Simulation summary

The N–vacancy pair (V_Si–N_Si) in diamond cubic silicon in #227 (charge +1, C3v symmetry, local vibrational mode: the only one, 2-fold degenerate) was studied in r2SCAN, where its share of the mode's kinetic energy (on the defect's N) equals 0.79, its share of the mode's kinetic energy (on a Si 1.84 Å from the defect's N, the highest in share of 3 such) equals 0.07, its share of the mode's kinetic energy (on a Si 1.84 Å from the defect's N, the 2nd highest in share of 3 such) equals 0.07 and its share of the mode's kinetic energy (on a Si 1.84 Å from the defect's N, the 3rd highest in share of 3 such) equals 0.07.
Interstitial O next to interstitial O in diamond-cubic Ge in Fd-3m (at the measured lattice, charge 0, Cs symmetry, local vibrational mode: the highest of 4, shared by the defect's O and O) was studied in r2SCAN, where its share of the mode's kinetic energy (on one of the defect's two O) equals 0.54, its share of the mode's kinetic energy (on the other of the defect's two O) equals 0.38, its share of the mode's kinetic energy (on a Ge 1.77 Å from the defect's O) equals 0.05, its share of the mode's kinetic energy (on a Ge 1.80 Å from the defect's O) equals 0.02 and its angle of the motion from a ⟨111⟩ direction (for one of the defect's two O) equals 11 degrees.
Within r2SCAN, the C–Ba complex (C_O–Ba_Hf) in monoclinic hafnium oxide (charge +2, at a 3-fold site of O, C1 symmetry, local vibrational mode: the 3rd highest of 3) (remark: the structure may be metastable in r2SCAN; may lie within the host's longitudinal optical band) is found to have a share of the mode's kinetic energy (on an O 1.29 Å from the defect's C) of 0.42, a share of the mode's kinetic energy (on an O 1.33 Å from the defect's C) of 0.40 and a share of the mode's kinetic energy (on the defect's C) of 0.12.
The N self-interstitial (N_i) in hexagonal gallium nitride (charge +2, C1 but nearly Cs symmetry, local vibrational mode: the 3rd highest of 3, an asymmetric Ga-N-Ga stretch, in a phonon gap) was studied in r2SCAN, where its share of the mode's kinetic energy (on the defect's N) equals 0.71, its share of the mode's kinetic energy (on a Ga 2.07 Å from the defect's N) equals 0.05, its share of the mode's kinetic energy (on a Ga 2.10 Å from the defect's N) equals 0.04 and its angle of the motion from the c axis (for the defect's N) equals 37 degrees.
Within r2SCAN, the F–C complex (F_O–C_Si) in α-quartz silica in #154 (charge +1, C1 symmetry, local vibrational mode: the 2nd highest of 4) is found to have a share of the mode's kinetic energy (on the defect's C) of 0.67, a share of the mode's kinetic energy (on an O 1.28 Å from the defect's C, the higher in share of 2 such) of 0.14, a share of the mode's kinetic energy (on an O 1.28 Å from the defect's C, the lower in share of 2 such) of 0.13, a share of the mode's kinetic energy (on an O 1.27 Å from the defect's C) of 0.02 and an angle of the motion from the c axis (for the defect's C) of 70 degrees.
The H–H complex (H_i–H_i) in monoclinic zirconia (charge 0, C1 symmetry, local vibrational mode: the 2nd highest of 4, a rattling of H2 mixed with its rotation, which is far from harmonic) was studied in r2SCAN, where its share of the mode's kinetic energy (on the other of the defect's two H) equals 0.96 and its share of the mode's kinetic energy (on one of the defect's two H) equals 0.02.
Within r2SCAN, the O–Si complex (O_i–Si_C) in 4H-silicon carbide (4H polytype, charge +2, C1 symmetry, local vibrational mode: the 4th highest of 5, mostly of atoms other than the defect's O and Si, in a phonon gap) is found to have a share of the mode's kinetic energy (on a C 2.04 Å from the defect's Si) of 0.54, a share of the mode's kinetic energy (on a nearby C) of 0.05, a share of the mode's kinetic energy (on a C 2.32 Å from the defect's Si) of 0.04, a share of the mode's kinetic energy (on the defect's Si) of 0.04 and a share of the mode's kinetic energy (on a Si 2.10 Å from the defect's Si) of 0.03.
Within r2SCAN, the C–C complex (C_Al–C_Al) in α-alumina in #167 (charge +2, Ci symmetry, local vibrational mode: the 6th highest of 6, mostly of atoms other than the defect's C and C) is found to have a share of the mode's kinetic energy (on an O 1.32 Å from the defect's C, the higher in share of 2 such) of 0.17, a share of the mode's kinetic energy (on an O 1.32 Å from the defect's C, the lower in share of 2 such) of 0.17, a share of the mode's kinetic energy (on an O 1.31 Å from the defect's C, the higher in share of 2 such) of 0.16, a share of the mode's kinetic energy (on an O 1.31 Å from the defect's C, the lower in share of 2 such) of 0.16, a share of the mode's kinetic energy (on an O 1.27 Å from the defect's C, the higher in share of 2 such) of 0.15 and a share of the mode's kinetic energy (on an O 1.27 Å from the defect's C, the lower in share of 2 such) of 0.14.
Within r2SCAN, the H–Mg complex (H_i–Mg_Zn) in IGZO in #10 (Ga and Zn ordered in rows, charge +1, C1 symmetry, local vibrational mode: the 3rd highest of 3, a bend or wag of H across its bond to O) (remark: may lie within the host's longitudinal optical band) is found to have a share of the mode's kinetic energy (on the defect's H) of 0.65, a share of the mode's kinetic energy (on an O 0.97 Å from the defect's H) of 0.04, a share of the mode's kinetic energy (on a nearby O) of 0.03 and a share of the mode's kinetic energy (on a nearby Mg) of 0.03.
N on O's site next to interstitial H in HfSiO4 in I41/amd (charge 0, C1 symmetry, local vibrational mode: the highest of 3, mainly a stretch of N-H) was studied in r2SCAN, where its share of the mode's kinetic energy (on the defect's H) equals 0.94, its share of the mode's kinetic energy (on the defect's N) equals 0.06 and its angle of the motion from the c axis (for the defect's H) equals 89 degrees.
Within r2SCAN, the H–S complex (H_i–S_O) in β-gallium oxide (charge +1, at a 3-fold site of O, C1 symmetry, local vibrational mode: the 2nd highest of 2, a bend or wag of H across its bond to O) (remark: the structure may be metastable in r2SCAN) is found to have a share of the mode's kinetic energy (on the defect's H) of 0.93 and a share of the mode's kinetic energy (on an O 0.98 Å from the defect's H) of 0.05.
The H–B complex (H_i–B_Ge) in zinc-blende Si0.5Ge0.5 in #216 (an ordered alloy, charge 0, C3v symmetry, local vibrational mode: the 6th highest of 6, in a phonon gap) was studied in r2SCAN, where its share of the mode's kinetic energy (on a Si 1.63 Å from the defect's H) equals 0.42, its share of the mode's kinetic energy (on the defect's B) equals 0.10, its share of the mode's kinetic energy (on a nearby Ge, the highest in share of 3 such) equals 0.08, its share of the mode's kinetic energy (on a nearby Ge, the 2nd highest in share of 3 such) equals 0.08, its share of the mode's kinetic energy (on a nearby Ge, the 3rd highest in share of 3 such) equals 0.08 and its share of the mode's kinetic energy (on a Si 2.08 Å from the defect's B) equals 0.02.
The Si–N complex (Si_In–N_O) in cubic indium oxide (charge 0, C1 symmetry, local vibrational mode: the 4th highest of 7 found about its light atoms) was studied in r2SCAN (remark: the structure may be metastable in r2SCAN), where its share of the mode's kinetic energy (on a nearby O, the higher in share of 2 such) equals 0.28, its share of the mode's kinetic energy (on the defect's Si) equals 0.21, its share of the mode's kinetic energy (on a nearby O, the lower in share of 2 such) equals 0.13, its share of the mode's kinetic energy (on an O 1.72 Å from the defect's Si, the higher in share of 2 such) equals 0.12, its share of the mode's kinetic energy (on an O 1.72 Å from the defect's Si, the lower in share of 2 such) equals 0.09 and its angle of the motion from a ⟨110⟩ direction (for the defect's Si) equals 2 degrees.
Within r2SCAN, the H–C complex (H_i–C_N) in beta-silicon nitride (charge 0, Cs symmetry, local vibrational mode: the highest of 2, mainly a stretch of C-H) is found to have a share of the mode's kinetic energy (on the defect's H) of 0.93, a share of the mode's kinetic energy (on the defect's C) of 0.07 and an angle of the motion from the c axis (for the defect's H) of 90 degrees.